CdAs in Pbca, +1.6% biaxial strain in the (001) plane, other dimensions held
functional: DFT-PBEsol
remark: doubtful: the gap is so narrow that the bands may be crossed or inverted
theoretical smallest direct gap: 0.263 eV

rhombohedral Sc₂In₃N₅ in R3̄m
functional: vdW-DF-cx
theoretical smallest direct gap: 1.349 eV

tetragonal AlInSb₂ in I4̄2d
functional: PBE+D4
theoretical smallest direct gap: 0.578 eV

hexagonal CdS
functional: HSE06@PBE
theoretical smallest direct gap: 2.191 eV
measured: band gap 2.42 eV (hexagonal)